Simulation summary

ZrHf₂N (P4/nmm, No. 129) | r²SCAN | lowest Γ-point phonon frequency excluding acoustic modes (imaginary reported as negative): 65.41 cm-1
ordered In₀.₆Ga₀.₄P₀.₄Sb₀.₆ (R3m, No. 160) | PET-OMat-S (machine-learned potential) | bulk elastic modulus: 44 GPa
Co₅PbGe (P4/mmm, No. 123) | r²SCAN (remark: doubtful: the cell isn't fully relaxed; without LO-TO splitting) | highest Γ-point phonon frequency: 291 cm-1
ordered MnRu₂Si₀.₅Ge₀.₅ (P4/mmm, No. 123), constrained to the Mn₂Co₄SiGe lattice | r²SCAN | aggregate shear-wave velocity VS: 4.325 km s⁻¹ | Debye temperature from elastic constants: 644.0 K
NaFe₂BiO₆ (R3, No. 146), nonmagnetic calculation | GGA-PBEsol | average volume per atom: 10.0 Å³ per atom
GaBiSe2Te (P3m1), +1.6% biaxial strain in the (0001) plane | r2SCAN+D3(BJ) | average volume per atom: 27.4 Å³ per atom
Cu2SnS2Te (Imm2) | MACE-MPA-0 (machine-learned potential) | average volume per atom: 23.2 Å³ per atom
ordered CaCd₀.₅Zn₀.₅Se₂ (Pmm2, No. 25) | r2SCAN50 | strong optical absorption onset E_onset at 10 μm⁻¹: 5.275 eV | optical reflectance for 589 nm light: 10.91 % | refractive index at a wavelength of 589 nm: 1.986 | extinction coefficient at 589 nm: 0.000 | refractive index at a wavelength of 193 nm: 2.854 | extinction coefficient at 193 nm: 0.468
CoPt₂Ni₉ (P-3m1, No. 164), (0001) in-plane biaxial strain of +0.5% | HSE | calculated band gap: 0.00 eV
MgScTa (I4mm) | r²SCAN | bulk elastic modulus: 78 GPa
Ba₂PdNiSb₂ (P-6m2, No. 187), (0001) plane strained biaxially by +2.4%, remaining dimensions unchanged | HSE (remark: doubtful: the run may have ended in a false, metastable or unconverged electronic or spin state) | mean density of states in a window of roughly ±0.2 eV centred on EF: 0.552 states/eV per atom | spin polarization near the Fermi level: -40.97 % | maximum spin magnetic moment on a single atom: 0.291 Bohr magnetons | E_strain: 14.71 meV atom⁻¹
Sc₂SSe₂ (I4₁md, No. 109), external pressure of 2 GPa | HSE | calculated band gap: 2.99 eV
C6H8N2O2Te (P21/c) | HISS | me*: 1.42 m_e
Rb₂NaFeH₆ (P-3m1, No. 164) | GGA-PBEsol | average volume per atom: 16.8 Å³ per atom
RhFeNi2O6 (R3), R3 order with 75% unlike pairs | r²SCAN | average volume per atom: 9.7 Å³ per atom
Ba2CuO2F2 (I4/mmm), at 2 GPa | WC | mean density of states in a window of roughly ±0.2 eV centred on EF: 0.107 states/eV per atom
CrAu₅ (C2/m, No. 12) | r²SCAN | total magnetic moment per atom: 0.00 μB per atom
MgZn2Bi2 (P-3m1) | GGA-PBEsol | lowest Γ-point phonon frequency excluding acoustic modes (imaginary reported as negative): 32.87 cm-1
In5C3N (P63mc), -1.5% biaxial strain in the (10-10) plane | PET-OMAD-S (machine-learned potential) | E_strain: 4.345 meV atom⁻¹ | half-trace of the in-plane stress tensor (compression negative): -2.814 GPa
BaAlGeH (P3m1, No. 156), ε_[0001] = +1%, uniaxial | GGA-PBEsol | hole conductivity effective mass (directional harmonic mean): 0.583 m_e | E_strain: 0.275 meV atom⁻¹ | stress along the uniaxial loading direction (positive for tension): 0.536 GPa
XeC2O4F2 (C2/m) | r2SCAN+D3(BJ) (remark: doubtful) | hole conductivity effective mass (directional harmonic mean): 4.996 m_e
GdPt₃Ge (P4mm, No. 99), constrained to the ScPt₃Ge lattice | OFR2 | mean density of states in a window of roughly ±0.2 eV centred on EF: 0.428 states/eV per atom | spin polarization near the Fermi level: -7.39 % | maximum spin magnetic moment on a single atom: 6.650 Bohr magnetons
Ca₃V₂O₆ (R-3c, No. 167) | GGA-PBEsol (remark: doubtful) | average volume per atom: 11.4 Å³ per atom
LiSmS₂ (R-3m, No. 166) | PBEsol+SOC | calculated band gap: 0.00 eV
ordered Li₂BiAlSe₁.₅S₂.₅ (P1, No. 1), constrained to the Li₄Tl₂Al₂Se₃S₅ lattice | r²SCAN | hole conductivity effective mass (directional harmonic mean): 0.992 m_e
Ag₅Al (Cmmm, No. 65) | HSE | mean density of states in a window of roughly ±0.2 eV centred on EF: 0.252 states/eV per atom
ordered Hf₀.₅Zr₀.₅SiC₂ (P3m1, No. 156) | r²SCAN | unit-cell parameter a: 3.327 Å | c-axis length: 11.03 Å | density ρ: 5.873 g/cc | ⟨dNN⟩: 1.977 Å | shortest Zr–neighbor distance in the first coordination shell: 2.109 Å | d_max from Zr to its first coordination shell: 2.216 Å
Ga₃AlBAs₅ (R3m, No. 160) | r²SCAN | Debye temperature from elastic constants: 384.3 K
Co₈Pt (I4/mmm, No. 139) | r²SCAN | density ρ: 10.76 g/cc | ⟨dNN⟩: 2.463 Å | unit-cell parameter a: 7.605 Å | c-axis length: 3.556 Å | Pt-site bond length averaged over the 12 nearest neighbours: 2.570 Å
ordered Si₀.₅Ge₀.₅ (R3m, No. 160) | rMS-RPBEl | relative energy vs. P4322 ordering: 3.861 meV atom⁻¹
Ca₃LaSe₄ (Cmmm, No. 65) | r²SCAN | average volume per atom: 26.8 Å³ per atom
Ba2Au2Zn (C2/m), +1.6% biaxial strain in the (001) plane | r2SCAN+SOC | mean density of states in a window of roughly ±0.2 eV centred on EF: 0.668 states/eV per atom